First-principles data

When Zn3CoMg2 (space group R-3m, no. 166) is calculated with PBEsol, the density of electronic states g(E) within roughly 0.4 eV on either side of the Fermi level is 0.469 states/eV per atom, the shear modulus (VRH average) is 58.21 GPa, the Young's modulus (Voigt–Reuss–Hill average) is 145.3 GPa, the elastic modulus C11 is 167.5 GPa, the elastic modulus C12 is 62.13 GPa and the elastic modulus C13 is 51.12 GPa.
When SnZn2Zr3 (space group P4/mmm, no. 123) is calculated with SOGGA, the density of electronic states g(E) within roughly 0.4 eV on either side of the Fermi level is 0.760 states/eV per atom.